DFT results

Within r2SCAN meta-GGA, ScBi$_2$FeO$_6$ (scandium bismuth iron oxide) (space group #146) (remark: not the ground state) is found to have a net magnetization of 0.50 Bohr magnetons per atom.
A neutral Nb vacancy in ZrNbN2 (space group P-6m2) (36-atom cell) was studied in DFT (PBEsol), where its avg. 1NN radial relaxation around the defect (+ outward, − inward) equals 0.114 Å and its max. displacement of host atoms equals 0.132 Å.